Simulation summary

Q: What does r2SCAN give for monoclinic Mg3NiGa3 [C2/m, No. 12]?
A: The reflectance (450 nm) is 61 %, the reflectance (550 nm) is 52 %, the reflectance (633 nm) is 60 % and the reflectance (650 nm) is 62 %.

Q: What does r2SCAN give for cubic Ru2AlSi [Fm-3m, No. 225]?
A: The reflectance (450 nm) is 38 %, the reflectance (550 nm) is 31 %, the reflectance (633 nm) is 19 % and the reflectance (650 nm) is 17 %.

Q: What does r2SCAN give for Sc4Ag2GaAl [R-3m]?
A: The reflectance (450 nm) is 43 %, the reflectance (550 nm) is 47 %, the reflectance (633 nm) is 49 % and the reflectance (650 nm) is 49 %.

Q: What does r2SCAN give for rhombohedral Ni3AuGe6 [R-3m, No. 166]?
A: The reflectance (450 nm) is 59 %, the reflectance (550 nm) is 60 %, the reflectance (633 nm) is 61 % and the reflectance (650 nm) is 62 %.

Task: estimate the r2SCAN result for orthorhombic W6B4C [Pbam, No. 55].
Answer: reflectance (450 nm) 57 %, reflectance (550 nm) 60 %, reflectance (633 nm) 62 % and reflectance (650 nm) 62 %

Q: What does r2SCAN give for CaRu2Zn2B [P4/mmm]?
A: The reflectance (450 nm) is 45 %, the reflectance (550 nm) is 42 %, the reflectance (633 nm) is 35 % and the reflectance (650 nm) is 35 %.

Q: What does r2SCAN give for cubic ZrNi4Ag [F-43m, No. 216]?
A: The reflectance (450 nm) is 51 %, the reflectance (550 nm) is 59 %, the reflectance (633 nm) is 67 % and the reflectance (650 nm) is 68 %.

Q: What does r2SCAN give for rhombohedral Pd3PtAl3Si [R3, No. 146]?
A: The reflectance (450 nm) is 49 %, the reflectance (550 nm) is 50 %, the reflectance (633 nm) is 50 % and the reflectance (650 nm) is 51 %.

Task: estimate the r2SCAN result for Sc4Ru2PdZn [R-3m].
Answer: reflectance (450 nm) 42 %, reflectance (550 nm) 46 %, reflectance (633 nm) 51 % and reflectance (650 nm) 52 %

Task: estimate the r2SCAN result for tetragonal LaNiBN [P4/nmm, No. 129].
Answer: reflectance (450 nm) 39 %, reflectance (550 nm) 36 %, reflectance (633 nm) 32 % and reflectance (650 nm) 29 %

Task: estimate the r2SCAN result for tetragonal Ba2Pt3ZnGa4 [P-4m2, No. 115].
Answer: reflectance (450 nm) 51 %, reflectance (550 nm) 62 %, reflectance (633 nm) 59 % and reflectance (650 nm) 60 %

Q: What does r2SCAN give for rhombohedral SrIrInGa [R3m, No. 160]?
A: The reflectance (450 nm) is 55 %, the reflectance (550 nm) is 56 %, the reflectance (633 nm) is 58 % and the reflectance (650 nm) is 57 %.

Task: estimate the r2SCAN result for rhombohedral La2YCu2Ga2 [R-3m, No. 166].
Answer: reflectance (450 nm) 52 %, reflectance (550 nm) 62 %, reflectance (633 nm) 64 % and reflectance (650 nm) 64 %

Q: What does r2SCAN give for hexagonal Ca3Pd2In3 [P-62m, No. 189]?
A: The reflectance (450 nm) is 59 %, the reflectance (550 nm) is 59 %, the reflectance (633 nm) is 61 % and the reflectance (650 nm) is 62 %.

Q: What does r2SCAN give for tetragonal BaScPt2Al [I-4m2, No. 119]?
A: The reflectance (450 nm) is 35 %, the reflectance (550 nm) is 49 %, the reflectance (633 nm) is 55 % and the reflectance (650 nm) is 54 %.

Q: What does r2SCAN give for monoclinic TiTaNb3 [C2/m, No. 12]?
A: The reflectance (450 nm) is 52 %, the reflectance (550 nm) is 50 %, the reflectance (633 nm) is 55 % and the reflectance (650 nm) is 58 %.

Q: What does r2SCAN give for tetragonal Fe5Ir [P4/mmm, No. 123]?
A: The reflectance (450 nm) is 51 %, the reflectance (550 nm) is 52 %, the reflectance (633 nm) is 53 % and the reflectance (650 nm) is 54 %.

Q: What does r2SCAN give for V4C3 [R-3m]?
A: The reflectance (450 nm) is 49 %, the reflectance (550 nm) is 57 %, the reflectance (633 nm) is 59 % and the reflectance (650 nm) is 59 %.

Task: estimate the r2SCAN result for monoclinic Ca2AuGa2 [C2/m, No. 12].
Answer: reflectance (450 nm) 52 %, reflectance (550 nm) 54 %, reflectance (633 nm) 60 % and reflectance (650 nm) 59 %

Task: estimate the r2SCAN result for Ti6CuSe2 [P-62m].
Answer: reflectance (450 nm) 50 %, reflectance (550 nm) 54 %, reflectance (633 nm) 58 % and reflectance (650 nm) 58 %

Task: estimate the r2SCAN result for hexagonal Zr2Mn3Al [P63/mmc, No. 194].
Answer: reflectance (450 nm) 53 %, reflectance (550 nm) 55 %, reflectance (633 nm) 58 % and reflectance (650 nm) 59 %

Task: estimate the r2SCAN result for orthorhombic Sc3RuIn [Fmmm, No. 69].
Answer: reflectance (450 nm) 48 %, reflectance (550 nm) 52 %, reflectance (633 nm) 52 % and reflectance (650 nm) 52 %

Task: estimate the r²SCAN+rVV10 result for rhombohedral Sr3Y3MgSe8 [R-3m, No. 166].
Answer: reflectance (450 nm) 19 %, reflectance (550 nm) 16 %, reflectance (633 nm) 14 % and reflectance (650 nm) 13 %

Q: What does r2SCAN give for rhombohedral TlMo6S8 [R-3, No. 148]?
A: The reflectance (450 nm) is 39 %, the reflectance (550 nm) is 41 %, the reflectance (633 nm) is 41 % and the reflectance (650 nm) is 40 %.